First-principles data

| Formula | Case | Theory | Average in-plane stress (positive = tensile, negative = compressive) [GPa] |
|---|---|---|---|
| monoclinic (P21/c) Hf0.5Zr0.5O2 with Ti on 12.5% of the cation sites | clamped to the polar phase's (001) plane at +2% biaxial strain, in its own lowest orientation, one quasi-random Hf14Zr14Ti4O64 cell | r²SCAN+rVV10 | 0.0 |
| monoclinic P21/c HfO2 with 6.25% cation-site Gd doping and 1.56% of O sites vacant for charge compensation | film constrained in plane to the (001) net of the polar phase, biaxially strained by +3%, own lowest-energy orientation, alloy modeled by one Hf30Gd2O63 SQS | r²SCAN+rVV10 | 3.7 |